DFT results

RbFeF4 in Pbcm by r2SCAN+U -> mean Bader basin volume (Rb) 25.0 Å³, mean Bader basin volume (Fe) 7.3 Å³, mean Bader basin volume (F) 14.9 Å³
LaRuGe3 in I4mm by r2SCAN -> mean Bader basin volume (La) 21.7 Å³, mean Bader basin volume (Ru) 20.2 Å³, mean Bader basin volume (Ge) 19.3 Å³